First-principles data

Mn3CuAu2Sn2 (Amm2) by AM05 (remark: doubtful: it includes the strain energy of another functional's geometry) => formation energy 0.14 eV per atom
GeSiO4 (C2) by PBE (remark: doubtful: it includes the strain energy of another functional's geometry) => formation energy -2.10 eV per atom
BC2N (P2221) by MS2 (remark: doubtful: it includes the strain energy of another functional's geometry) => formation energy -0.21 eV per atom
Hf3ZrS8 (P2/m) by PBE+D3(BJ) => formation energy -1.70 eV per atom
Bi2Sb2Se3Te3 (Cm) by PBE+D3 (remark: doubtful: it includes the strain energy of another functional's geometry) => formation energy -0.24 eV per atom
CsRbCu2Hf2N4 (I-42m) by PBE => formation energy -0.56 eV per atom
Bi3SbSe6, sheet by PBE (remark: doubtful: it includes the strain energy of another functional's geometry) => formation energy -0.34 eV per atom
TiInO3 (R3c) by SCAN (remark: doubtful: it includes the strain energy of another functional's geometry) => formation energy -2.44 eV per atom
Cd4Mg3HgS4Se4 (P3m1) by PET-OMat-S (machine-learned potential) => formation energy -0.82 eV per atom
ScCoSn (Fmmm) by PBE => formation energy -0.27 eV per atom
In3PAs2 (Imm2) by r2SCAN (remark: doubtful: it includes the strain energy of another functional's geometry) => formation energy -0.37 eV per atom
LiYAlSi2 (Imm2) by PET-OMat-S (machine-learned potential) => formation energy -0.35 eV per atom